Q: What does optB88-vdW give for a neutral S vacancy (site 1 of 3) in TiSn3S6Se2 (P-3m1) (36-atom cell, from the pure elements) (remark: doubtful: it includes the strain energy of another functional's geometry)?
A: The defect formation energy is 1.28 eV.

Q: What does DFT (r2SCAN) give for the (010) facet of Bi$_{2}$MnMgS$_{4}$Br$_{2}$ (C2/m) (slab thickness = 7.8 Å) (remark: not the ground state)?
A: The surface energy is 0.41 J/m².

Task: estimate the DFT (r2SCAN) result for Al$_{2}$NiRhLa (P4/nmm).
Answer: lattice constant a 4.296 Å, lattice constant c 9.839 Å, density 6.481 g/cm³, mean distance to the nearest neighbour 2.620 Å and shortest distance between two atoms 2.462 Å

Q: What does PET-MAD-S 1.6 (machine-learned potential) give for Ba$_{2}$Te$_{2}$SeS$_{3}$ (Amm2)?
A: The energy of mixing from BaTeSe2 and BaTeS2 in the P4mm structure is 6.008 meV/atom.

Task: estimate the r²SCAN+rVV10 result for a neutral B vacancy in Ni7B3 (P63mc) (40-atom cell).
Answer: density of states within about 0.4 eV of the Fermi level 0.671 states/eV per atom

Task: estimate the MACE-MPA-0 (machine-learned potential) result for Sc8Se3S3 (C2/m).
Answer: energy of formation -1.45 eV per atom

Q: What does DFT (PBEsol) give for a manganese atom occupying a ruthenium lattice site (site 2 of 2) in 6H-RuBaO$_{3}$ (sublattice concentration 1/6)?
A: The largest spin moment on one atom is 2.236 μB.

Q: What does HSE12s give for the (110) facet of CoIr$_{4}$ (I4/m) (slab thickness = 4.2 Å)?
A: The net moment is 1.36 μB per atom.

Task: estimate the PET-MAD-S 1.6 (machine-learned potential) result for W$_{3}$CrAg$_{2}$Sc$_{2}$O$_{16}$ (P$\bar{4}$m2) (remark: doubtful: the cell and its end members may not have kept one structure).
Answer: energy of mixing from ScAgCr2O8 and ScAgW2O8 in the I-4m2 structure -15.13 meV/atom

Task: estimate the DFT (r2SCAN) result for Pt$_{12}$SiGe$_{3}$ (Cm).
Answer: density of states within about 0.4 eV of the Fermi level 0.325 states/eV per atom and energy of mixing from Pt3Si and Pt3Ge in the C2/m structure 2.833 meV/atom

Q: What does vdW-DF-C09 give for a neutral vacant manganese site in MnCl$_{4}$ (C2/c) (30-atom supercell, Mn-rich conditions) (remark: doubtful: it includes the strain energy of another functional's geometry)?
A: The defect formation energy is 5.56 eV.

Task: estimate the HISS+SOC result for CuHfGe$_{2}$ (P4/nmm).
Answer: density of states within about 0.2 eV of the Fermi level 0.301 states/eV per atom

Q: What does MS-PBEl give for the (101) facet of Ruddlesden-Popper Fe$_{2}$Sr$_{3}$O$_{6}$ (slab thickness = 11.2 Å) (remark: not the ground state)?
A: The net moment is 0.86 μB per atom.

Task: estimate the hybrid DFT (HSE06) result for a neutral lanthanum antisite on the zirconium site in TiZrLa$_{2}$O$_{7}$ (Imma) (44 atoms per supercell) (remark: doubtful: the k-points may have missed a band edge, or a crossing of bands).
Answer: theoretical gap between filled and empty levels 0.172 eV

Task: estimate the r²SCAN+D4 result for the (11-20) surface of BeCd3S2Te2 (R3m) (10.5 Å film).
Answer: electron affinity 3.92 eV

Task: estimate the mBEEF result for a sheet of Mo$_{4}$Se$_{7}$S (R3m) (thickness 1 layer).
Answer: theoretical band gap 1.63 eV

Task: estimate the DFT (r2SCAN) result for a neutral gallium interstitial in Ga$_{3}$PtZr$_{4}$ (Pmm2) (pure-element reservoirs, 32-atom supercell).
Answer: defect formation energy 1.30 eV

Q: What does DFT (r2SCAN) give for the (010) facet of In$_{2}$Ni (Fddd) (slab thickness = 11.7 Å)?
A: The density of states within about 0.2 eV of the Fermi level is 0.443 states/eV per atom.

Task: estimate the DFT (PBEsol) result for the (110) facet of Sn$_{2}$Mg (C2/m) (slab thickness = 9.2 Å).
Answer: surface energy 0.60 J/m²

Task: estimate the BLYP result for the (100) facet of Al$_{6}$Ni$_{3}$Co$_{2}$Ru (P2/m) (slab thickness = 18.1 Å) (remark: doubtful: it includes the strain energy of another functional's geometry).
Answer: surface energy 1.33 J/m²

Q: What does optB88-vdW give for the (010) facet of Ba$_{4}$PI$_{5}$ (C2/m) (slab thickness = 9.7 Å)?
A: The ionization potential is 3.98 eV.

Task: estimate the vdW-DF3-opt1 result for L12 Pt3In (Pm-3m).
Answer: density of states within about 0.4 eV of the Fermi level 0.712 states/eV per atom

Q: What does DFT (r2SCAN) give for a zirconium atom occupying an aluminum lattice site in tau-AlMn (P4/mmm) (sublattice concentration 1/16)?
A: The substitution energy is 0.94 eV.

Q: What does DFT-LDA give for the (001) surface of SrPtIn (P213) (3.5 Å film)?
A: The work function is 3.88 eV.

Task: estimate the hybrid DFT (HSE06) result for a neutral gold antisite on the aluminum site in AlAu$_{2}$Hf$_{3}$ (Fd$\bar{3}$m) (24 atoms per supercell).
Answer: theoretical gap between filled and empty levels 0.000 eV

Q: What does DFT (r2SCAN) give for In substituting for Al in PdAl2 (Fm-3m) (1 in 32)?
A: The lattice constant a is 5.919 Å, the mean distance from the doped site to its 4 nearest neighbours is 2.668 Å and the change in volume per atom is 0.878 %.

Q: What does SevenNet-l3i5 (machine-learned potential) give for a neutral Ga vacancy (next to 3 As and 1 P) in Ga3P2As (Pmn21) (24-atom cell, from the pure elements)?
A: The defect formation energy is 2.50 eV.

Q: What does DFT-LDA give for a silver atom occupying a zinc lattice site (site 1 of 3) in AlZn$_{3}$Ca$_{2}$ (Cm) (16.7% Ag-doped)?
A: The density of states within about 0.4 eV of the Fermi level is 0.513 states/eV per atom.

Q: What does DFT (PBEsol) give for the (110) surface of MoMnFeGa (F-43m) (6.1 Å film)?
A: The surface energy is 2.51 J/m².

Q: What does hybrid DFT (HSE06) give for an antimony atom occupying a silicon lattice site (4-fold site) in Zn$_{4}$La$_{2}$MgSi$_{3}$ (C222) (sublattice concentration 1/9) (remark: doubtful)?
A: The density of states within about 0.4 eV of the Fermi level is 0.283 states/eV per atom.

Task: estimate the DFT (r2SCAN) result for the (11$\bar{2}$0) facet of CaBaAs$_{2}$ (P$\bar{6}$m2) (slab thickness = 11.8 Å).
Answer: surface energy 0.81 J/m²

Q: What does DFT (PBEsol) give for a tungsten atom occupying a scandium lattice site (site 2 of 2) in Sc$_{6}$As$_{5}$Te (C2/m) (sublattice concentration 1/18)?
A: The substitution energy is 4.36 eV.